Calculated properties

compound; case; functional; remark; quadrupole coupling C_Q of ¹⁷O [MHz]
non-crystalline InGaZnO4; "O atom (bonded to 1 In, 2 Ga and 1 Zn; 2.98 Å from the defect) at an O vacancy holding one H (charge -1; as H on metal; the missing O was bonded to 2 Ga and 1 Zn; nearest metals Ga at 1.6 Å, Zn at 1.6 Å, Ga at 1.9 Å, Zn at 3.6 Å and Ga at 3.8 Å)"; HSE06 on r²SCAN geometries; "such values missed their lab check; a learned potential made the glass; metals trap two of the electrons, and in HSE06 such forms are almost never as stable as charge +1; includes a lasting rearrangement of the glass"; 3.58